According to DFT (r2SCAN), a Ga atom (with a share of the trapped electrons; neighbours O at 1.85, 1.88 and 1.96 Å; nearest metal In at 2.64 Å; 2.63 Å from the defect) at interstitial H (charge -1; as a hydroxyl; nearest metals Ga at 2.4 Å, Zn at 2.6 Å, Ga at 2.6 Å, In at 2.7 Å and In at 2.9 Å) in amorphous InGaZnO4 (cooled at 3 K/ps) (remark: a learned potential made the glass; metals trap two of the electrons, and in HSE06 such forms are almost never as stable as charge +1; includes a lasting rearrangement of the glass) has a n$_{s}$(defect) − n$_{s}$(no defect) within the same atom's sphere of 0.09.
At the DFT (r2SCAN) level, a Ga atom (with a share of the trapped electrons; neighbours O at 1.85, 1.89 and 1.90 Å; nearest metal In at 2.50 Å; 2.46 Å from the defect) at interstitial H (charge -1; as a hydroxyl; nearest metals Ga at 2.5 Å, Ga at 2.5 Å, In at 2.5 Å, In at 2.6 Å and In at 2.7 Å) in amorphous In-Ga oxide (In:Ga = 3:1) (remark: a learned potential made the glass; metals trap two of the electrons, and in HSE06 such forms are almost never as stable as charge +1) shows a n$_{s}$(defect) − n$_{s}$(no defect) within the same atom's sphere of 0.11.
According to DFT (r2SCAN), an In atom (with a share of the trapped electrons; neighbours O at 2.14, 2.17 and 2.18 Å; nearest metal In at 3.07 Å; 1.49 Å from the defect) at an O vacancy (charge 0; the missing O was bonded to 4 In; nearest metals In at 1.5 Å, In at 2.1 Å, In at 2.2 Å, In at 2.6 Å and Zn at 3.7 Å) in amorphous In-Ga-Zn oxide (In:Ga:Zn = 5:1:6) (remark: a learned potential made the glass) has a n$_{s}$(defect) − n$_{s}$(no defect) within the same atom's sphere of 0.14.
According to DFT (r2SCAN), a Ga atom (with a share of the trapped electrons; neighbours O at 1.89, 1.93, 2.01 and 2.31 Å; nearest metal Zn at 2.73 Å; 1.78 Å from the defect) at an O vacancy (charge 0; the missing O was bonded to 1 In, 1 Ga and 2 Zn; nearest metals In at 1.5 Å, Ga at 1.8 Å, Zn at 1.8 Å, Zn at 2.8 Å and Ga at 3.7 Å) in amorphous oxide with a metal composition of In:Ga:Zn = 2:1:1 (remark: a learned potential made the glass) has a n$_{s}$(defect) − n$_{s}$(no defect) within the same atom's sphere of 0.07.
At the DFT (r2SCAN) level, a Ga atom (with a share of the trapped electrons; neighbours O at 1.89, 1.92 and 2.08 Å; nearest metal Ga at 2.54 Å; 1.28 Å from the defect) at an O vacancy holding one H (charge -1; as H on metal; the missing O was bonded to 3 Ga; nearest metals Ga at 1.3 Å, Ga at 1.6 Å, Ga at 2.6 Å, Ga at 3.5 Å and Ga at 3.5 Å) in Ga$_{2}$O$_{3}$ in the amorphous phase (remark: a learned potential made the glass; metals trap two of the electrons, and in HSE06 such forms are almost never as stable as charge +1) shows a n$_{s}$(defect) − n$_{s}$(no defect) within the same atom's sphere of 0.13.
According to DFT (r2SCAN), an In atom (with a share of the trapped electrons; neighbours O at 2.13, 2.15 and 2.25 Å; nearest metal Zn at 2.82 Å; 5.15 Å from the defect) at an O vacancy holding one H (charge -1; as H on metal; the missing O was bonded to 2 In and 1 Zn; nearest metals In at 1.9 Å, Zn at 2.1 Å, In at 2.2 Å, In at 3.2 Å and Zn at 3.6 Å) in amorphous In-Zn oxide (In:Zn = 1:1) (remark: a learned potential made the glass; the structure isn't a minimum in HSE06; it may ionize in a larger cell; metals trap two of the electrons, and in HSE06 such forms are almost never as stable as charge +1) has a n$_{s}$(defect) − n$_{s}$(no defect) within the same atom's sphere of 0.20.